When a pseudomorphic Os film on Re(0001) (2 monolayers) is calculated with r2SCAN+rVV10, the WF is 5.37 eV, the min. distance, first deposited layer to substrate rhenium atoms is 2.69 Å, the net atomic charge from Bader analysis, per first-layer atom is -0.04 e, the unsigned Hirshfeld spin moment per atom in the outermost layer is 0.00 μ_B and the d-band centre of the outermost atomic layer, referenced to the Fermi energy is -1.64 eV.

We ran HSE06 on r2SCAN+rVV10 geometries on perovskite SrTiO3 with 1 Hf for Ti in 4 formula units ((001) film clamped to the lattice of LaNiO3, space group P4) (remark: not checked against measurements; for one orientation of the dopants) and found that its calculated Eg is 3.83 eV.

When the 102 O atoms in amorphous InGaZnO_x (In/Ga/Zn molar ratio 4/1/1) (defect-free, quenched sample 4) is calculated with r²SCAN (remark: not checked against measurements; a learned potential made the glass), the mean initial-state ΔEB(O 1s) for the 18 sites with 3 In + 1 Zn coordination (zero at the mean of all O sites) is -0.02 eV, the site-averaged O 1s binding energy shift ΔEB neglecting final-state effects for the 16 atoms with a first coordination shell of 4 In, relative to the overall O average is 0.08 eV, the mean O 1s core-level binding-energy shift for the 3 sites with 1 In, 2 Ga and 1 Zn nearest neighbors (initial state, relative to the mean of all O sites) is 0.42 eV and the mean O 1s core-level binding-energy shift for the 3 sites with 1 In, 1 Ga and 2 Zn nearest neighbors (initial state, relative to the mean of all O sites) is -0.17 eV.

When dissociation of adsorbed IrCl2 into adsorbed IrCl and an adsorbed Cl atom on Si-terminated IrSi(011) (axes b < a < c) is calculated with r2SCAN+rVV10//rev-vdW-DF2 (remark: the same calculation in rev-vdW-DF2 missed its lab check; the saddle has no imaginary mode on a rigid slab), the barrier height from the adsorbed reactant to the transition state is 0.09 eV.

We ran RPBE//rev-vdW-DF2 on SiF(ads) on NiSi(111), mixed Ni–Si termination (1.16 nm² cell) (remark: not checked against measurements) and found that its integral formation energy per adsorbate at 0.9 nm⁻² coverage, vs. HF(g), SiH4(g) and H2(g) is -1.66 eV, its integral formation energy per adsorbate at 3.5 nm⁻² coverage, vs. HF(g), SiH4(g) and H2(g) is -1.39 eV, its integral formation energy per adsorbate at 6.9 nm⁻² coverage, vs. HF(g), SiH4(g) and H2(g) is -1.12 eV, its integral formation energy per adsorbate at 8.6 nm⁻² coverage, vs. HF(g), SiH4(g) and H2(g) is -1.00 eV, its integral formation energy per adsorbate at 10.4 nm⁻² coverage, vs. HF(g), SiH4(g) and H2(g) is -0.94 eV and its integral formation energy per adsorbate at 13.0 nm⁻² coverage, vs. HF(g), SiH4(g) and H2(g) is -0.61 eV.

When a substitutional nickel impurity (Ni_C) in cubic diamond (carbon) (charge +1, 1 unpaired electron, no free-carrier scattering, 1e20 defects/cm³, 300 K, relaxation-time approximation) is calculated with HSE06 (partly with r2SCAN force constants) + T-matrix and Boltzmann transport (remark: the same calculation in r2SCAN missed its lab check on dopants that give free carriers; leaves out scattering by the defect's spin or reorientation; rough, as its spin state depends on the k-points; rough, as a distortion around the defect is nearly unstable), the phonon frequency at 50% thermal conductivity accumulation is 17 THz and the MFP below which phonons contribute 50% of the lattice thermal conductivity is 74 nm.

When a Zn atom (bonded to 4 O; 3.24 Å from the defect) at interstitial H (charge -1; as H on metal; nearest metals Zn at 1.7 Å, Zn at 1.7 Å, Zn at 2.6 Å, In at 3.0 Å and Zn at 3.1 Å) in amorphous In-Zn oxide (In:Zn = 1:3) is calculated with r²SCAN (remark: not checked against measurements; a learned potential made the glass; usually not the lowest form at this charge; includes a lasting rearrangement of the glass; without the cell's charged background, about 0.2 eV higher per unit of positive charge; with the core hole its sign may differ), the initial-state Zn 1s core-level binding energy shift relative to the Zn average in the defect-free film is -0.22 eV and the initial-state ΔBE(Zn 1s) vs. the same atom without the defect is 0.07 eV.

When Al7Ag2Ca3 (R-3m, No. 166) (r2SCAN structure) is calculated with PBEsol + Boltzmann transport with a constant mean free path (remark: not checked against measurements), the transverse orbital magnetoresistance Δρ/ρ at Bλ = 100 T nm (averaged over three axes) is 3.3 %, the transverse orbital magnetoresistance Δρ/ρ at Bλ = 1000 T nm (averaged over three axes) is 63 %, the ordinary (orbital) longitudinal magnetoresistance averaged over three axes at a field–mean-free-path product of 100 T nm is 1.3 % and the ordinary (orbital) longitudinal magnetoresistance averaged over three axes at a field–mean-free-path product of 1000 T nm is 21 %.